DFT results

| compound | symmetry | case | measured | theory | result |
|---|---|---|---|---|---|
| MgB$_2$ | P6/mmm | lattice parameters set to YB$_2$ values | - | DFT (PBEsol) | resistivity times mean free path, ρλ (in the basal plane) 9.815 10⁻¹⁶ Ω m²; resistivity times mean free path, ρλ (along c) 12.90 10⁻¹⁶ Ω m² |
| L12 TiZn$_3$ | - | - | a = 3.932 Å (Cu3Au type (L1_2), X-ray diffraction) | DFT (PBEsol) | lattice constant a 3.856 Å; density 7.064 g/cm³; mean distance to the nearest neighbour 2.727 Å |
| Au | Fm$\bar{3}$m | - | electron–phonon coupling constant 0.13 (femtosecond pump-probe reflectivity) | DFT (PBEsol) | electron-phonon coupling constant λ 0.166; electrons' mean free path at 300 K 35.98 nm |
| Ni$_2$AgGe | Fm$\bar{3}$m | lattice parameters set to Ni$_2$AgSn values | - | DFT (PBE) | net moment 0.00 μB per atom |